Simulation summary

| Crystal | Space group | Case | Functional | Remark | Result |
|---|---|---|---|---|---|
| ZnGeBr6 | R3 | two-dimensional crystal, layer count 2 | optB86b-vdW | doubtful: the reference from which the result counts may be unsound | E_vac − E_VBM 7.02 eV |
| ordered Ga0.8Al0.2As | Cm | neutral vacant arsenic site (VAs) (site 2 of 5), cell size N_atoms = 30 | DFT-PBE | doubtful | net magnetic moment of the simulation cell (spin only) 0.475 μB; largest local magnetic moment (spin contribution) 0.035 μB |